First-principles data

* O3 Sb2 (No. 59): MACE-MPA-0 (machine-learned potential) (remark: doubtful: it includes the strain energy of another functional's geometry) energy relative to the Pccn structure 163.9 meV/atom